PET-MAD-S 1.6 (machine-learned potential) run on Zr2RuGe2 (P4/mbm, tetragonal), neutral ruthenium vacancy defect, supercell size: 30 atoms, reference: pure elements finished: formation energy = 1.7 eV
SG4 run on Ca3RhZn3 (P-1, triclinic), neutral calcium vacancy defect (7-fold site), supercell size: 28 atoms, reference: pure elements (remark: doubtful: it includes the strain energy of another functional's geometry) finished: formation energy = 1.2 eV
LAK run on Ru3PtAl4 (R-3m, rhombohedral), neutral aluminum on the ruthenium site (8-fold site), supercell size: 32 atoms, reference: pure elements (remark: doubtful: it includes the strain energy of another functional's geometry) finished: formation energy = 0.9 eV
DFT (PBEsol) run on Zr6GaAl (P-6m2, hexagonal), neutral gallium on the zirconium site (site 1 of 2), supercell size: 48 atoms, reference: pure elements finished: formation energy = -0.3 eV
PET-MAD-S 1.6 (machine-learned potential) run on LiAuP2 (Cc), neutral P vacancy (4-fold site), 32-atom cell, from the pure elements finished: formation energy = 1.8 eV
DFT (PBEsol) run on α-UB2C, neutral boron on the carbon site, supercell size: 32 atoms, reference: pure elements finished: formation energy = 1.1 eV
SevenNet-0 (machine-learned potential) run on TiVInC (P6_3mc, hexagonal), neutral indium vacancy defect, supercell size: 32 atoms, reference: pure elements finished: formation energy = 1.2 eV
PET-OMat-S (machine-learned potential) run on Co3Ni5 (P2/m, monoclinic), neutral nickel vacancy defect (site 3 of 3), 32-atom cell, Ni-rich growth conditions finished: formation energy = 1.7 eV